[r²SCAN+rVV10] cubic Sc2CuAl [Fm-3m, No. 225]: total magnetic moment per atom = 0.00 μB/atom
[r²SCAN+U] CaFeGeSb2(PO4)6 [R3] (remark: the magnetic order is undecided): total magnetic moment per atom = 0.11 μB/atom
[hybrid DFT (HSE06)] MgZnGaS3Cl [P2/c]: total magnetic moment per atom = 0.00 μB/atom
[r²SCAN+rVV10] orthorhombic GeSi2C3 [Cmc2_1, No. 36]: total magnetic moment per atom = 0.00 μB/atom